Simulation summary

The (11-20) surface of Hf2CN4 [P-3m1] (5.3 Å film) was studied in r2SCAN, where its surface energy equals 1.51 J/m2. Ge substituting for Mg in Mg3N2 [Ia-3] (1 in 24) was studied in r2SCAN, where its substitution energy equals 3.49 eV. A (100) film of WRh2Co (about 8 Å thick ({0001} on the underlying hexagonal axes), with Mo for the outermost Co) was studied in HISS, where its calculated band gap equals 0.00 eV. Within PBE0, ZnCd3STe3 [R3m] is found to have a calculated band gap of 2.06 eV.